Computed values

Formula & Space group & Case & Functional & Lowest optical phonon at the zone centre (negative if imaginary) [cm⁻¹] & Mean electronic relative permittivity \\
\hline
α-lithium metaaluminate & R-3m & -1% axial strain in the [0001] direction & r²SCAN & 270.0 & 2.914 \\